LiCu (P4/mmm) was studied in AM05 (remark: doubtful: it includes the strain energy of another functional's geometry), where its mixing energy relative to Li and Cu in the Fm-3m structure equals 64.41 meV atom⁻¹.